First-principles data

When an O atom (bonded to 2 Ga and 1 Zn; 2.92 Å from the defect) at an O vacancy holding two H (charge +2; as one H on metal and a hydroxyl; the missing O was bonded to 2 In, 1 Ga and 1 Zn; nearest metals Ga at 1.9 Å, Zn at 2.1 Å, In at 2.3 Å, In at 2.5 Å and Zn at 3.3 Å) in amorphous InGaZnO4 (cooled at 3 K/ps) is calculated with LAK on r2SCAN geometries (remark: such values missed their lab check; a learned potential made the glass), the quadrupole coupling C_Q of ¹⁷O is 5.00 MHz.